Computed values

When CsCl-type YCd (DFT-r2SCAN optimised crystal structure) is calculated with LAK, the product ρλ of resistivity and mean free path (constant mean free path) is 13.0 ×10⁻¹⁶ Ω m².

We ran HSE06 (partly with r²SCAN force constants) + T-matrix on nickel in an interstitial position in c-boron monoarsenide (electrically neutral) (remark: not checked against measurements) and found that its resonant phonon-scattering frequency is 2.1 THz.

We ran DFT-HSE06 on tin replacing hafnium in hafnon (hafnium(IV) silicate) (ground-state configuration in each charge state) (remark: not checked against measurements) and found that its lowest principal value of the elastic dipole (positive if it expands the crystal) (charge -2, Fermi level at the valence band top) is 26.5 eV, its middle principal value of the elastic dipole (positive if it expands the crystal) (charge -2, Fermi level at the valence band top) is 26.5 eV and its highest principal value of the elastic dipole (positive if it expands the crystal) (charge -2, Fermi level at the valence band top) is 29.7 eV.

When the gas-phase dissociative ionization e⁻ + tBuCOOH → tBu⁺ + HOCO + 2 e⁻ (parent molecule: pivalic acid) is calculated with r²SCAN-D4//ωB97X-D3(BJ), the thermochemical threshold energy at 0 K is 10.24 eV.

When tetragonal ZrO2:Si (P42/nmc, Si at 6.25% of cations) (polar-phase (111) in-plane lattice, ε∥ = 0%, this phase in its lowest-energy epitaxial orientation, single quasirandom Zr30Si2O64 supercell) is calculated with DFT-r2SCAN (remark: not checked against measurements), the shortest edge of the pseudocubic cell is 5.075 Å, the middle edge of the pseudocubic cell is 5.084 Å and the longest edge of the pseudocubic cell is 5.268 Å.

When the HF2⁻-induced splitting of the Si–N bond of the water-solvated silicon nitride cluster Si(NH2)3-NHSi(OH)3 (microsolvated by 3 extra waters, 1 mol/L etchant, associative route) is calculated with PBE0-D3(BJ)/SMD//B3LYP-D4 (remark: this method missed its lab check; the change with temperature is unreliable; probably overstates the barrier, as another protonated group would leave first; ωB97M-V's Si-N barriers are far below those from measured etch rates), the log10 of the Eyring rate per bond in s⁻¹ (80 °C, 1 mol/L of etchant) is 6.5.

We ran rev-vdW-DF2 on Ru(CH2CHCHCH2)(PhEt) adsorbed on Ru(0001) precovered with 3.8 NH per nm² (1.59 nm² cell, PhEt: ethylbenzene) (remark: this method missed its lab check on clean surfaces) and found that its adsorption energy (negative if bound) is -2.11 eV and its change in adsorption energy from the clean surface (positive if weaker) is 1.28 eV.

When the 180° DW on (110) in tetragonal BaTiO3 (both lattice directions normal to the polar axis strained by -1.5%) is calculated with LDA on r²SCAN+rVV10 geometries (remark: not checked against measurements), the wall energy is 23.7 mJ/m².

We ran ωB97X-D3(BJ) on gaseous Y(OH)3 (name: trihydroxoyttrium) and found that its Y-O distance (center to ligand) is 2.037 Å and its O-Y-O angle is 120 degrees.

When the Σ11 (441)/(-2-25)[1-10] asymmetric tilt grain boundary in bcc Mo is calculated with DFT-r2SCAN, the radius of the largest interstitial hole, to the nearest nucleus is 2.14 Å.

When the gas-phase dissociative ionization e⁻ + SbH2(SiH3) → SbH(SiH3) + H⁺ + 2 e⁻ is calculated with PBE0-D3(BJ)//ωB97X-D3(BJ) (remark: not checked against measurements), the thermochemical threshold energy at 0 K is 16.33 eV.

We ran DFT (LDA) on LaScO3 in its perovskite form (single-domain P21/m film, (001) orientation, biaxial strain of -2%, a ≤ b in pseudocubic notation, fixed cell at 0 K) (remark: not checked against measurements) and found that its mean static permittivity is 28.1, its static permittivity normal to the film is 32.2, its static permittivity along a is 24.9, its static permittivity along b is 27.4 and its static permittivity along c is 32.2.